First-principles data

Q: What does r²SCAN give for an interstitial cobalt atom (Co_i) in 4H-SiC (lowest-energy structure taken separately for each charge) (remark: not checked against measurements)?
A: The lowest eigenvalue of the elastic dipole tensor in charge state +1, with the Fermi level at the VBM (positive for lattice expansion) is 5.5 eV, the intermediate principal double-force moment of the defect (elastic dipole, positive = expansive), charge +1, Fermi level at the top of the valence band is 14.4 eV and the largest eigenvalue of the defect force-dipole tensor at charge +1, with the Fermi level at the valence band edge (positive when the defect expands the lattice) is 14.4 eV.

Q: What does r²SCAN give for palladium at the cobalt position (Pd_Co) in FeSi-type CoSi (remark: not checked against measurements)?
A: The lowest eigenvalue of the elastic dipole tensor (positive for lattice expansion) is 8.8 eV, the middle principal value of the elastic dipole tensor P_ij (positive = expands the crystal) is 8.8 eV and the largest eigenvalue of the defect force-dipole tensor (positive when the defect expands the lattice) is 11.5 eV.

Task: estimate the GGA-PBEsol result for a molybdenum substitutional (Mo_Co) in hcp Co (remark: the same calculation in RPBE missed its lab check).
Answer: lowest eigenvalue of the elastic dipole tensor (positive for lattice expansion) 3.5 eV, middle principal value of the elastic dipole tensor P_ij (positive = expands the crystal) 5.3 eV and largest eigenvalue of the defect force-dipole tensor (positive when the defect expands the lattice) 5.3 eV

Q: What does HSE give for B on Ge's site next to interstitial F in diamond-cubic Ge (Fd-3m) (in its lowest form at each charge) (remark: the pair may not be bound)?
A: The lowest eigenvalue of the elastic dipole tensor in charge state -2, with the Fermi level at the VBM (positive for lattice expansion) is -6.7 eV, the intermediate principal double-force moment of the defect (elastic dipole, positive = expansive), charge -2, Fermi level at the top of the valence band is -6.3 eV and the largest eigenvalue of the defect force-dipole tensor at charge -2, with the Fermi level at the valence band edge (positive when the defect expands the lattice) is -5.7 eV.